DFT results

compound & space group & system & functional & remark & result \\
\hline
a single Al adatom on monolayer 1T-ZrS2 & - & - & transition-state theory on r2SCAN+rVV10 & this method missed its lab check on barriers; may depend on the cell and k-mesh & rate constant k_hop(25 °C) per path, easiest direction 7.6e+08 s⁻¹; rate constant k_hop(100 °C) per path, easiest direction 4.2e+09 s⁻¹; rate constant k_hop(250 °C) per path, easiest direction 3e+10 s⁻¹; rate constant k_hop(400 °C) per path, easiest direction 8.9e+10 s⁻¹ \\
reaction of Ta(CH₃)₃(OH)Cl with H₂O to form Ta(CH₃)₃(OH)₂ and HCl in the gas phase & - & - & transition-state theory with Eckart tunneling on PBE0-D3(BJ)//ωB97X-D3(BJ) & the same calculation in ωB97M-V missed its lab check on rates & log10 of the high-pressure-limit rate constant (cm³ molecule⁻¹ s⁻¹) at 100 °C -17.9; log10 of the high-pressure-limit rate constant (cm³ molecule⁻¹ s⁻¹) at 200 °C -16.9; log10 of the high-pressure-limit rate constant (cm³ molecule⁻¹ s⁻¹) at 300 °C -16.2; log10 of the high-pressure-limit rate constant (cm³ molecule⁻¹ s⁻¹) at 400 °C -15.7 \\
Al8SbAs7 & F-43m & Ta on Al's site, an ordered alloy, on the 16e site with 4 As neighbours at a mean 2.48 Å & DD-RSH-CAM & spin-orbit coupling matters here, and is left out; less sure for a partly filled d or f shell & (1+/0) level relative to the valence band maximum 0.70 eV; (1+/0) level's depth below the conduction band minimum 1.08 eV \\
pristine (0001) facet of β-phase Si₃N₄ & - & C atom (in C5H16NSi2; bonded to 3 H and Si; one of 5 alike) of reacted SiMe3(NHSiMe3) (split into C5H16NSi2 (on N and Si) and CH3 (on Si)), at a coverage of 0.67/nm² & r2SCAN+rVV10 & the surface is metastable, as it has a lower form; other products may be lower & C-H bond length (min) 1.09 Å; d_max(C–H) 1.10 Å; C-Si bond distance 1.86 Å; vertical distance above the highest heavy atom of the adsorbate-free surface 2.3 Å \\